- HfWO4 [P2_1/c]: PET-OMat-S (machine-learned potential) shear modulus (Hill average) 86.15 GPa, Young's modulus (Hill average) 227.7 GPa, Poisson's ratio (Hill average) 0.322, longitudinal speed of sound in a polycrystal 5.914 km/s, transverse speed of sound in a polycrystal 3.033 km/s, elastic Debye temperature 434.7 K
- SnSiGe2O8 [P-1]: SevenNet-0 (machine-learned potential) shear modulus (Hill average) 118.2 GPa, Young's modulus (Hill average) 299.2 GPa, highest zone-centre vibration of the computed cell 801.8 cm⁻¹, energy of mixing from SnGe3O8 and SnSi3O8 in the C2/m structure 9.851 meV/atom, Poisson's ratio (Hill average) 0.266, longitudinal speed of sound in a polycrystal 7.967 km/s
- Fe3Mo [Fm-3m]: EAM (force field) shear modulus (Hill average) 87.96 GPa, Young's modulus (Hill average) 231.2 GPa, highest zone-centre vibration of the computed cell 260.4 cm⁻¹, energy of mixing from Mo and Fe in the Im-3m structure -22.18 meV/atom, Poisson's ratio (Hill average) 0.314
- YSc2AlN4 [P2/m]: DFT (r2SCAN) shear modulus (Hill average) 136.6 GPa, Young's modulus (Hill average) 334.1 GPa, Poisson's ratio (Hill average) 0.223, longitudinal speed of sound in a polycrystal 9.052 km/s, transverse speed of sound in a polycrystal 5.402 km/s, elastic Debye temperature 786.0 K
- zinc-blende GaP: DFT-PBEsol (remark: doubtful) shear modulus (Hill average) 53.13 GPa, Young's modulus (Hill average) 130.7 GPa, elastic constant C11 130.1 GPa, elastic constant C12 55.70 GPa, elastic constant C44 67.46 GPa, Poisson's ratio (Hill average) 0.230; vs experiment: shear modulus = 56.5 GPa, Young's modulus = 142 GPa, C11 = 138.2 GPa (single crystal, 300 K), C12 = 62.03 GPa, C44 = 70.33 GPa (single crystal, 300 K), Poisson's ratio = 0.31 (single crystal)
- TiSnS4 [Imma]: DFT-PBEsol shear modulus (Hill average) 24.22 GPa, Young's modulus (Hill average) 60.90 GPa, Poisson's ratio (Hill average) 0.257, longitudinal speed of sound in a polycrystal 4.431 km/s, transverse speed of sound in a polycrystal 2.534 km/s, elastic Debye temperature 300.8 K
- Hf3ZrAl12 [Amm2]: MACE-MPA-0 (machine-learned potential) shear modulus (Hill average) 81.03 GPa, Young's modulus (Hill average) 198.7 GPa, highest zone-centre vibration of the computed cell 380.6 cm⁻¹, energy of mixing from ZrAl3 and HfAl3 in the I4/mmm structure -0.166 meV/atom, Poisson's ratio (Hill average) 0.226, longitudinal speed of sound in a polycrystal 6.274 km/s
- GeSiO4 [Pmmm]: SevenNet-0 (machine-learned potential) shear modulus (Hill average) 151.2 GPa, Young's modulus (Hill average) 378.1 GPa